{"formula": "Ti2Mo5CrN8 (titanium molybdenum chromium nitride)", "sg": "P3m1, #156", "case": "(0001) in-plane biaxial strain of +2%", "xc": "PBE", "atomic volume [Å^3/atom]": 10}
{"formula": "B2Nb2SO7", "sg": "Cm, #8", "case": "(010) in-plane biaxial strain of -2%", "xc": "PBE", "hole effective mass m_h* harmonically averaged over directions [mₑ]": 1.285, "energy relative to the unstrained structure [meV/atom]": 11.47, "mean in-plane stress (negative in compression) [GPa]": -9.091}
{"formula": "HgZnSSe", "sg": "P3m1, #156", "case": "at 0.5 GPa", "xc": "GLLB-SC", "m_e* [mₑ]": 0.08}
{"formula": "SnGeSb2Te5", "sg": "Cm", "case": "+2% uniaxial strain along [001], other dimensions held", "xc": "PBE", "calculated E_g [eV]": 0.0}
{"formula": "cubic TiEuO3", "case": "under biaxial strain of +2.4% in the (110) plane, other dimensions fixed", "xc": "PBEsol", "remark": "doubtful", "N(E) within ~0.2 eV of E_F [states/eV per atom]": 0.799, "spin polarisation in the vicinity of the Fermi level [%]": 74.04}
{"formula": "Zr4Cu4HgGe", "sg": "Cmmm", "case": "+0.5% biaxial strain in the (010) plane", "xc": "PBEsol", "N(E) within ~0.2 eV of E_F [states/eV per atom]": 0.794, "energy relative to the unstrained structure [meV/atom]": 0.494, "mean in-plane stress (negative in compression) [GPa]": 0.968}
{"formula": "SiGe", "sg": "P63/mmc, #194", "xc": "SCAN", "remark": "doubtful: it includes the strain energy of another functional's geometry", "relative energy E_rel (reference: R3m structure) [meV/atom]": 426.3}
{"formula": "Ga3AlO6 (gallium aluminum oxide)", "sg": "Cm, #8", "case": "+4.5% shear deformation between [100] and [010]", "xc": "PBE", "remark": "doubtful", "hole effective mass m_h* harmonically averaged over directions [mₑ]": 3.422}
{"formula": "LiYSe2 (lithium yttrium selenide)", "sg": "R-3m, #166", "xc": "PBEsol", "D_calc [g/cm^3]": 4.736, "⟨d_NN⟩ [angstrom]": 2.803, "a [angstrom]": 4.012, "lattice parameter c [angstrom]": 19.16, "Y-site bond length averaged over the 6 nearest neighbours [angstrom]": 2.833}
{"formula": "TaNbN2 (tantalum niobium nitride)", "sg": "Pmc21, #26", "xc": "PET-OMat-S (machine-learned potential)", "heat of formation [eV per atom]": -0.8}
{"formula": "Ti4SSe6Te", "sg": "Pm, #6", "xc": "PBE+D3(BJ)", "D_calc [g/cm^3]": 5.333, "⟨d_NN⟩ [angstrom]": 2.532, "a [angstrom]": 6.014, "b-axis lattice constant [angstrom]": 3.420, "lattice parameter c [angstrom]": 12.49, "conventional unit-cell parameter β [°]": 90.01}
{"formula": "intermetallic CuZr", "sg": "Cm, #8", "case": "(010) in-plane biaxial strain of +1%", "xc": "EAM (force field)", "remark": "doubtful: it relaxed to a cell whose proportions differ from the given one's by over 8%", "energy relative to the unstrained structure [meV/atom]": 1.736, "mean in-plane stress (negative in compression) [GPa]": 1.509}